First-principles data

HfO2 (Pca21), N on O's site next to Sc on Hf's site, charge +1, spin 1/2, on the O site with 3 Hf at a mean 2.10 Å, about C1 symmetry
functional: r2SCAN on HSE06 geometries
remark: the electron may be partly the host's own
total net spin on hafnium atoms: 0.01 electrons
total net spin on nitrogen atoms: 0.76 electrons
total net spin on oxygen atoms: 0.23 electrons
total net spin on scandium atoms: 0.00 electrons

HfZrO₄ (HZO) (Pc, #7), substitutional nitrogen on the oxygen site complexed with substitutional tantalum on the hafnium site (N_O–Ta_Hf), polar orthorhombic polymorph, (001) planes occupied alternately by hafnium and zirconium, net charge +1, electron spin 1/2, at the oxygen position averaging 2.11 Å from 2 Hf and 1 Zr, symmetry close to C1
functional: PBEsol on HSE06 geometries
remark: this charge is never the stable one
total net spin on hafnium atoms: 0.00 electrons
total net spin on nitrogen atoms: 0.73 electrons
total net spin on oxygen atoms: 0.28 electrons
total net spin on tantalum atoms: -0.01 electrons
total net spin on zirconium atoms: -0.01 electrons